| compound | system | theory | remark | result |
|---|---|---|---|---|
| amorphous indium gallium zinc oxide with an atomic ratio of In:Ga:Zn = 1:4:1 | O atom (neighbours Zn at 1.98 Å (which has 4 O), Zn at 1.98 Å (5 O), Ga at 2.13 Å (5 O), In at 2.24 Å (5 O); 3.35 Å from the defect) at an O vacancy (charge +1; the missing O was bonded to 1 In, 1 Ga and 1 Zn; nearest metals Ga at 1.7 Å, In at 2.0 Å, Zn at 2.5 Å, Ga at 3.2 Å and Ga at 3.5 Å) | HSE06 on r2SCAN geometries | not checked against measurements; a learned potential made the glass; this form is never the stable one in HSE06 | isotropic hyperfine interaction constant of the ¹⁷O nucleus -45.7 MHz; ¹⁷O hyperfine coupling Axx (smallest-magnitude principal value) -32.7 MHz; oxygen-17 principal hyperfine parameter A of intermediate magnitude -32.7 MHz; largest-magnitude principal value of the ¹⁷O hyperfine tensor -71.5 MHz |
| AlH(CH3)2* + TaCl5* → AlH(CH3)2Cl* + TaCl4* step on the (110) surface of Al3Ta with Al termination | - | RPBE//rev-vdW-DF2 | this method puts whole depositions too far uphill; the program warned about an electronic state | surface reaction energy ΔE, each adsorbate in its own cell -0.95 eV |